Calculated properties

## Si0.5Ge0.5(100)-(2×1):Cl (one Cl per dimer atom), etch step (*Si)2SiCl2 → the surface without it + SiCl2(g) (SiCl2 leaving; once the site has reacted with 1 HCl), at the Si that starts bonded to Cl at 2.06, Cl at 2.07, Si at 2.36 and Si at 2.38 Å, whose 2.36 Å bond breaks, whose 2.38 Å bond breaks, 1.22 nm² cell
r2SCAN+rVV10 results
remark: includes the strain of a crowded layer; its k-points omit Γ, so the gap may be too wide; one random arrangement of the alloy
vacuum-aligned HOMO level of the starting slab: -6.30 eV
lowest unoccupied level of the slab relative to the vacuum level before reaction: -4.77 eV

## amorphous Ga-Zn-O with Ga:Zn = 1:1, O atom (bonded to 2 Ga and 1 Zn; 2.98 Å from the defect) at an O vacancy (charge 0; the missing O was bonded to 1 Ga and 2 Zn; nearest metals Ga at 1.5 Å, Zn at 1.6 Å, Zn at 1.8 Å, Zn at 2.9 Å and Zn at 3.8 Å)
r2SCAN meta-GGA results
remark: not checked against measurements; a learned potential made the glass; with the core hole its sign may differ
initial-state contribution to the O 1s binding energy shift from the average over O atoms in the defect-free film: -0.25 eV
initial-state contribution to the O 1s binding energy shift, referenced to the same atom with no defect present: -0.12 eV

## tantalum aluminum carbide (Ta2AlC) (space group P63/mmc, No. 194), Cl at an interstitial site (Cl_i), ground-state configuration, Cl adjacent to 2 Ta and 3 Al, for HCl reacting to give dissolved Cl and free H2
r2SCAN+rVV10 on rescaled r2SCAN geometries results
remark: not checked against measurements
dissolution energy neglecting zero-point vibrations: 2.93 eV
energy of dissolution (r2SCAN ZPVE included): 2.94 eV

## BP (F-43m) with 3.12% of the B atoms replaced by Sn (1.3×10²¹ cm⁻³), periodically repeated neutral dopants, lattice constants fixed at the undoped r2SCAN values, no SOC
r2SCAN meta-GGA results
remark: the same calculation in HSE06 missed its lab check
computed change in Eg on adding as many electrons to the undoped host in jellium: -0.010 eV
optical effective mass of the undoped host with the same number of electrons added in a jellium background: 0.413 m_0
unscreened plasma energy ħω_p of the undoped host at the same electron density in jellium: 2.11 eV

## amorphous HfSiO4, reaction Si-O + NH3 → Si-NH2 + H-O of one molecule with one Si-O bond, at one 1.59 Å bond picked as typical, with the attacked Si bonded to 4 O, and the leaving O to 1 Si and 1 Hf at an angle of 157° to the bond
r2SCAN+rVV10 results
remark: barely checked against measurements; a learned potential made the glass; other bonds change too; probably about 0.2 eV too low, to judge by coupled cluster on molecules; the search is unsure in glasses with a metal; includes the molecule's move from another atom, where it may react more easily; the attacked bond doesn't fully break; a higher saddle may lie on the way
transition-state energy above the molecule's lowest state beside the bond: 3.29 eV

## chlorinated α-Al2O3(0001), with 5.1 terminal Cl and 5.1 bridging OH per nm², reaction O-H* + ZrCp(NMe2)3 → O-Zr(C5H5)(NMe2)2* + HNMe2 (first ligand exchange), 1.37 nm² cell
r2SCAN+rVV10 results
remark: this method missed its lab check on barriers; a higher saddle may lie on the way; a lower path may exist; the saddle covers only a later part of the step; the saddle covers only part of the step
reverse reaction barrier measured from an intermediate: 2.90 eV

## added W atom in a-SiCN:H (H content 21 at.%), in charge state +4, EF = (E_VBM + E_CBM)/2, averaged over the most favourable site per cell
r2SCAN meta-GGA results
remark: not checked against measurements; the glass is a bond-switching model; the guest binds to a flaw of the glass in some cells; the glass settled further in some cells
formation energy in the W-rich limit (bulk W reference): 7.04 eV
solution energy relative to a free W atom: -0.89 eV

## freestanding (001)-oriented monoclinic ZrO2 (P21/c) thin film with a thickness of 6 cation layers, 2×1 lateral cell (54 Å²), no adsorbates, 1 substitutional Ce at Zr sites, dopants in the subsurface cation layer
r2SCAN+rVV10 results
remark: this method missed its lab check
Ce segregation energy relative to the film center, negative when favorable: -0.309 eV per Ce

## alpha-quartz SiO2 (space group P3221, No. 154), Tc on the Si site (TcSi), total spin moment of 3 μB in the -2 charge state and 4 μB in the -3 charge state, with a metastable structure in the -2 charge state
r2SCAN meta-GGA results
remark: an unsure charge correction; this method missed its lab check
ε(2−/3−) − Ev: 6.50 eV
Ec − ε(2−/3−): 0.11 eV

## W-doped rutile GeO2 (P42/mnm) with 6.25% of the Ge sites substituted (2.2×10²¹ cm⁻³), neutral dopants repeated periodically, r2SCAN lattice constants of the undoped host, site symmetry mmm (D2h), SOC neglected
HSE06 on r2SCAN geometries results
remark: not checked against measurements; another form is close in energy, and other methods may prefer it
first moment of the lowest minority-spin W d conduction-band level above the VBM: 5.38 eV
E_min(W d, minority spin, CB) − E_VBM: 5.36 eV
top of the lowest W d level in the minority-spin channel of the conduction band above the valence band maximum: 5.41 eV
lowest minority-spin CB W d level occupation: 0.0 %
localization on W of the lowest minority-spin W d level in the CB: 67 %

## Si at the Σ19 symmetric tilt GB in fcc Cu with boundary plane (331) and tilt axis [1-10], substitutional at Cu site, 3.59 solute atoms/nm²
r2SCAN + Landauer transport results
remark: this method missed its lab check on pure metals' clean boundaries; may not be converged
excess specific resistance relative to the clean boundary: 0.109 fΩ m²
RA: 0.364 fΩ m²
R̄: 29.6 %
Landauer G/A: 0.8141 ×10¹⁵ S/m²

## hydroxylated monoclinic HfO2(-111), with 2.3 terminal OH, 2.3 bridging OH and 2.3 H2O per nm², Cl atom (no bond to the surface; accepting 3 H bonds from O) of reacted SiCl4 (split into Cl3Si (on Hf and O) and Cl (with no bond to the surface)), coverage 0.76 per nm²
HSE06 ΔSCF on r2SCAN+rVV10 geometries results
remark: its lab check passed, but had no case like this; other products may be lower
Cl 2p3/2 BE (vs. E_vac of the adsorbate-free surface, one-point calibration to experiment): 202.16 eV

## BAs (F-43m) with Mg on 1.56% of the B sites (5.7×10²⁰ cm⁻³), periodic array of neutral dopants, at the undoped r2SCAN lattice, no spin-orbit coupling
HSE06 on r2SCAN geometries results
remark: not checked against measurements
shift of the valence band maximum on doping, referenced to the host atomic cores: 0.217 eV
fraction of spectral weight preserved at the valence band edge: 76 %
proportion of the VBM wavefunction residing on Mg: 1.8 %
CBM shift upon doping, with host-core alignment: 0.033 eV
Bloch character retained by the conduction band edge: 97 %
proportion of the CBM wavefunction residing on Mg: 0.3 %

## initially unpassivated, dimerized germanium (100) in the buckled p(2×2) structure, after adsorbing 3.1 sulfur atoms per nm², reaction H2S(g) → S(surface) + H2(g), 1.28 nm² surface cell
RPA@PBEsol//r2SCAN+rVV10 results
remark: r2SCAN+rVV10 missed its lab check on metals; a rebuilt layer, which a real surface needn't reach
avg. reaction energy, zero to current coverage: -0.90 eV

## isolated slab of 6 cation layers cleaved from bulk rutile SnO2 (P42/mnm) along the (110) plane, 2×1 lateral cell (43 Å²), no adsorbates, 1 substitutional Ge at Sn sites, dopants in the subsurface cation layer
one-shot HSE06 on r2SCAN+rVV10 orbitals and geometries results
remark: not checked against measurements; the k-mesh can miss a band edge
ionisation potential of the dopant-side surface: 8.72 eV
far-side ionization potential (IP): 8.63 eV
depth of the conduction band minimum below the vacuum level of the face near the dopants: 6.39 eV
electron affinity of the far surface: 6.30 eV
computed band gap Eg (counting any surface states): 2.33 eV

## interfacial Pt at coincident Ru(0001)/low-quartz SiO2(0001) (O-terminated), preferred site, area per solute 0.82 nm², surface cell ratio 13:4, relative rotation 13.9°, residual SiO2 strain -0.9% / -0.9%
r2SCAN meta-GGA results
remark: an idealized interface, with no sites tried inside the SiO2
shortest Pt-Ru distance from the solute: 2.60 Å
shortest Pt-O distance from the solute: 2.85 Å
q_Bader of the Pt solute: -0.36 e
Voronoi volume of the Pt solute: 15.7 Å³